{"formula": "GaNi5Te2", "sg": "I4/mmm", "xc": "r2SCAN+rVV10", "abs. cross section per particle volume (small sphere in water, 400–700 nm) [μm²/μm³]": 22, "abs. cross section per particle volume (small sphere in water, 700–1350 nm) [μm²/μm³]": 3.6}
{"formula": "As3AuCu4Sr2", "sg": "P-4m2", "xc": "HSE06", "calculated band gap with SOC [eV]": 0.00}
{"formula": "CsLiTiF6", "sg": "Pbcn", "xc": "r²SCAN", "ΔEf [eV atom⁻¹]": -3.53}
{"formula": "Al2Cs2GeSi", "sg": "P4mm", "xc": "HSE06", "calculated bandgap [eV]": 0.00}
{"formula": "Ca2GaOSr", "sg": "P4/mmm", "xc": "r²SCAN", "abs(CQ) for Ca [MHz]": 4.52, "highest Ca NQR frequency [MHz]": 0.966, "electric field gradient (EFG) Vzz at gallium nuclei [×10²¹ V/m²]": -3.63, "ηQ(Ga)": 0.00, "abs(CQ) for Ga [MHz]": 15.0, "highest Ga NQR frequency [MHz]": 7.51}
{"formula": "GaMo3Te3", "sg": "P63/m", "xc": "r2SCAN+rVV10", "Im ε_inter at ħω = 3 eV": 20, "Im ε_inter at ħω = 5 eV": 14}
{"formula": "ThAu2Al2", "sg": "P4/nmm", "xc": "r²SCAN", "(ρλ)_max (worst transport axis) [×10⁻¹⁶ Ω m²]": 28.0}
{"formula": "CuGePd2", "sg": "Cmcm", "xc": "r²SCAN", "bare Drude plasma energy [eV]": 5.52, "lowest bare plasma energy over all polarisations [eV]": 5.37, "energy of the lowest plasmon mode [eV]": 14.75, "Q_LSP (−ε′/ε″) at 633 nm": 0.22, "solar absorptance of an opaque sample [%]": 37, "daylight transmission at 10 nm thickness [%]": 29}
{"formula": "BaBiSe2F", "sg": "P4/nmm", "xc": "r2SCAN+rVV10", "cell volume per atom [Å^3/atom]": 26.8}
{"formula": "FePt4Si3Y2", "sg": "P-4m2", "xc": "r²SCAN", "shear modulus [GPa]": 43.1, "elastic modulus [GPa]": 119, "Poisson coefficient": 0.38, "crystallographic density Dx [g/cm^3]": 10.6, "hydrostatic bulk modulus [GPa]": 164, "A^U": 2.9}
{"formula": "Nb3O8", "sg": "Pmma", "xc": "r²SCAN", "4d orbital population per Nb atom (occupied states)": 2.4, "barycentre of the filled part of the Nb 4d band referenced to the Fermi energy [eV]": -3.68, "2p orbital population per O atom (occupied states)": 4.8, "barycentre of the filled part of the O 2p band referenced to the Fermi energy [eV]": -2.34}
{"formula": "FePd4Pt3", "sg": "Pmmn", "xc": "r²SCAN", "smallest platinum–platinum separation d_min [Å]": 2.69, "shortest Fe–Pt bond length [Å]": 2.70, "shortest Fe–Pd bond length [Å]": 2.74, "shortest Pd–Pt bond length [Å]": 2.74, "smallest palladium–palladium separation d_min [Å]": 2.75}
{"formula": "Na4Al3Ta(PO4)6", "sg": "P1", "xc": "r²SCAN", "cell volume per atom [Å^3/atom]": 11.8}
{"formula": "CdF10Pb4", "sg": "R-3m", "xc": "r²SCAN", "ΔEf [eV atom⁻¹]": -2.53}
{"formula": "AgCaSbSr", "sg": "F-43m", "xc": "r2SCAN+rVV10 shifted to the HSE06 gap", "refractive index in the long-wavelength limit": 7.16, "ion-clamped dielectric constant": 51.2, "RI at 589 nm": 2.68, "direct absorption onset at α = 1 μm⁻¹ [eV]": 0.26, "calculated blueshift of the absorption onset from the bandgap [eV]": 0.07, "direct absorption onset at α = 10 μm⁻¹ [eV]": 0.47}
{"formula": "I6In2TlU", "sg": "R3", "xc": "r2SCAN+U shifted to the HSE06 gap", "refractive index in the long-wavelength limit": 2.15, "ion-clamped dielectric constant": 4.60, "RI at 589 nm": 2.29, "Δn (long-wavelength limit)": 0.035, "589 nm birefringence": 0.047, "reciprocal dispersive power": 8.9}
{"formula": "BaBiPd", "sg": "P6_3/mmc", "xc": "r2SCAN+rVV10", "6p orbital population per Bi atom (occupied states)": 4.1, "barycentre of the filled part of the Bi 6p band referenced to the Fermi energy [eV]": -1.84}
{"formula": "Ca2Ni2P", "sg": "C2/c", "xc": "r²SCAN", "L* value": 76, "CIELAB a*": -1, "CIE 1976 b* coordinate": 7, "chroma in the CIE L*a*b* colour space": 7}
{"formula": "Cl6Cs2SbTl", "sg": "Fm-3m", "xc": "r2SCAN+rVV10 shifted to the HSE06 gap", "α_direct at λ = 589 nm [per μm]": 4.0, "ideal solar cell efficiency for a 0.5 μm thick absorber with direct absorption only [%]": 24.9}
{"formula": "In2Si4Sr3", "sg": "C2/m", "xc": "r²SCAN", "ΔEf [eV atom⁻¹]": -0.38}
{"formula": "Al3Ru4Ti", "sg": "I4/mmm", "xc": "r²SCAN", "abs(CQ) for Ru [MHz]": 11.1, "highest Ru NQR frequency [MHz]": 3.28}
{"formula": "Ti3MoCo2", "sg": "P4/mmm", "xc": "r²SCAN", "average interband ε₂ between 800 and 2500 nm": 46}
{"formula": "Al3CoY", "sg": "Pnma", "xc": "r²SCAN", "density of states at the Fermi level [per eV per atom]": 0.45}
{"formula": "Pd2RhS2", "sg": "Ibam", "xc": "r²SCAN", "L* value": 79, "CIELAB a*": -1, "CIE 1976 b* coordinate": 2, "chroma in the CIE L*a*b* colour space": 2}
{"formula": "CaCu5Ga7", "sg": "Imm2", "xc": "r²SCAN", "(ρλ)_max (worst transport axis) [×10⁻¹⁶ Ω m²]": 16.3}
{"formula": "cesium selenocyanate", "sg": "Pnma", "xc": "r2SCAN+rVV10", "K0 [GPa]": 16}
{"formula": "GdO6Y3", "sg": "C2", "xc": "r²SCAN", "avg. Bader charge (Gd) [e]": 2.12, "avg. Bader charge (Y) [e]": 2.21, "avg. Bader charge (O) [e]": -1.46}
{"formula": "molybdenum difluoride dioxide", "sg": "Cmcm", "xc": "r2SCAN+rVV10", "conduction-band effective mass [m_0]": 1.00}
{"formula": "anti-CdCl2-type diyttrium carbide", "xc": "r2SCAN+rVV10", "avg. Bader charge (Y) [e]": 1.34, "avg. Bader charge (C) [e]": -2.42}
{"formula": "Co3La6Zn", "sg": "P2_1/m", "xc": "r²SCAN", "Bader volume averaged over La sites [Å³]": 29.8, "Bader volume averaged over Co sites [Å³]": 23.4, "Bader volume averaged over Zn sites [Å³]": 30.0}
{"formula": "AsBi5Ca8", "sg": "I-4", "xc": "r2SCAN+rVV10", "C16 [GPa]": -4.4}
{"formula": "Bi2Sn3Te6", "sg": "R3m", "xc": "r2SCAN+rVV10", "ωp [eV]": 1.01, "Fermi-surface rms average of vF [×10⁵ m/s]": 3.66, "ρ·λ [×10⁻¹⁶ Ω m²]": 194, "min. plasma freq. [eV]": 0.62, "maximum Drude plasma frequency [eV]": 1.16, "figure of merit ρλ along the optimal transport axis [×10⁻¹⁶ Ω m²]": 149}